Task: estimate the AM05 result for PdPtSi2 in Pmn21 (remark: doubtful: it includes the strain energy of another functional's geometry).
Answer: ΔEf -0.70 eV/atom

Task: estimate the rSCAN result for CsInBr2 in C2/c (remark: doubtful: it includes the strain energy of another functional's geometry).
Answer: ΔEf -1.44 eV/atom

Q: What does PBEsol+D3(BJ) give for LiSnAs in P63mc (remark: doubtful: it includes the strain energy of another functional's geometry)?
A: The ΔEf is -0.23 eV/atom.

Task: estimate the DFT-LDA result for KMgCuS2 in P2/c (remark: doubtful: it includes the strain energy of another functional's geometry).
Answer: ΔEf -1.07 eV/atom

Q: What does TPSS give for Ba2Al3Ag in R-3m (remark: doubtful: it includes the strain energy of another functional's geometry)?
A: The ΔEf is -0.19 eV/atom.

Task: estimate the r2SCAN meta-GGA result for Ti2W3C2N3 in P3m1.
Answer: ΔEf -0.72 eV/atom

Q: What does DFT-LDA give for AlSiP in P3m1 (remark: doubtful: it includes the strain energy of another functional's geometry)?
A: The ΔEf is -0.35 eV/atom.

Task: estimate the GGA-PBEsol result for Fr2BiP2 in Fmmm.
Answer: ΔEf -0.27 eV/atom

Q: What does MS-PBEl give for In3AlTe6 in R3?
A: The ΔEf is -0.26 eV/atom.

Task: estimate the rev-vdW-DF2 result for MgIn2 in Cmmm (remark: doubtful: it includes the strain energy of another functional's geometry).
Answer: ΔEf -0.05 eV/atom

Q: What does HSE06 hybrid DFT give for Ba3Sr in Pmm2?
A: The ΔEf is 0.02 eV/atom.

Task: estimate the HSE06 hybrid DFT result for HfNi2Cu in I4/mmm.
Answer: ΔEf -0.34 eV/atom